DD-r²SCAN gives an Y_Ge center in tetragonal germanium dioxide (μ_tot(q = 0) = 1 μB, μ_tot(q = -1) = 0 μB) an E(−/0) - E_VBM of 1.00 eV and an E_CBM - E(−/0) of 4.00 eV.
G0W0 from r²SCAN + r²SCAN relaxation energies predicts that a Ce_B center in boron nitride (F-43m) (remark: not converged with the cell's size; less sure for a partly filled d or f shell; the host's gap may be too narrow; a doubtful quasiparticle; not checked against measurements) has an E(0/+) - E_VBM of 4.14 eV.
HSE predicts that a Nb_Ga center in β-gallium oxide (C2/m) (at the Ga site with 6 O neighbors (average distance 2.00 Å), spin moment 0 μB in the +2 charge state and 1 μB in the +1 charge state) has an E(+/2+) - E_VBM of 3.06 eV and an E_CBM - E(+/2+) of 1.15 eV.
HSE predicts that Mg on Si's site next to interstitial Li in alpha-quartz SiO2 (P3221) (net spin 2 μB at charge +1 and 1 μB at charge 0) (remark: the spin is unsure) has an E(0/+) - E_VBM of 1.15 eV and an E_CBM - E(0/+) of 6.67 eV.
r²SCAN gives the Al_C-Be_C associate in carbon (Fd-3m) (lowest-energy configuration for each charge state) an E(0/+) - E_VBM of 0.17 eV, a dε(+1/0)/dP, referenced to the VBM of 1 meV/GPa and a pressure coefficient of the (+1/0) transition level relative to the conduction band, as depth below the CBM of 4 meV/GPa.
r²SCAN with HSE06 band edges predicts that a Pt_Al center in luzonite-type Ga0.75Al0.25As (atomically ordered alloy) (remark: spin-orbit coupling matters here, and is left out; less sure for a partly filled d or f shell; a lower state may be missing) has an E(0/+) - E_VBM of 0.45 eV, an E_CBM - E(0/+) of 1.22 eV, an E(−/0) - E_VBM of 0.85 eV, an E_CBM - E(−/0) of 0.82 eV, an E(2−/−) - E_VBM of 1.30 eV and an E_CBM - E(2−/−) of 0.37 eV.
r²SCAN with HSE06 band edges gives Bi on Al's site in alpha-AlF3 (R-3c) (remark: spin-orbit coupling matters here, and is left out; a charge may not be stable; the host's gap may be too narrow) an E(−/0) - E_VBM of 9.19 eV and an E_CBM - E(−/0) of 1.32 eV.
HISS predicts that a Cu_Zn center in wurtzite zinc oxide (P63mc) (μ_tot(q = +1) = 2 μB, μ_tot(q = 0) = 1 μB) (remark: this method missed its lab check) has an E(0/+) - E_VBM of 0.26 eV and an E_CBM - E(0/+) of 3.20 eV.
r²SCAN gives the Bi_Si-Se_Si associate in diamond cubic silicon (Fd-3m) (μ_tot(q = +1) = 0 μB, μ_tot(q = 0) = 1 μB) (remark: it has rearranged away from the named sites; this method missed its lab check) an E(0/+) - E_VBM of 0.66 eV and an E_CBM - E(0/+) of 0.12 eV.
DD-RSH-CAM gives Ag on Hf's site in HfSiO4 (I41/amd) (remark: less sure for a partly filled d or f shell) an E(−/+) - E_VBM of 1.70 eV, an E_CBM - E(−/+) of 7.19 eV, an E(2−/−) - E_VBM of 2.49 eV, an E_CBM - E(2−/−) of 6.41 eV, an E(3−/2−) - E_VBM of 4.74 eV and an E_CBM - E(3−/2−) of 4.15 eV.
HSE gives Cr on W's site in free-standing monolayer WSSe (Janus 2H) (remark: such values missed their lab check) an E(0/+) - E_VBM of -0.14 eV, an E_CBM - E(0/+) of 2.38 eV, a charge-state transition energy E(+1/0) on the absolute vacuum scale of -5.95 eV, an E(−/0) - E_VBM of 1.67 eV, an E_CBM - E(−/0) of 0.57 eV and a charge-state transition energy E(0/-1) on the absolute vacuum scale of -4.15 eV.
DD-RSH-CAM + a hydrogenic model with r²SCAN's band mass gives a Si_Al center in ordered AlSb0.5As0.5 (P-4m2) (atomically ordered alloy) (remark: spin-orbit coupling matters here, and is left out; this method missed its lab check) an E(0/+) - E_VBM of 1.40 eV and an E_CBM - E(0/+) of 0.02 eV.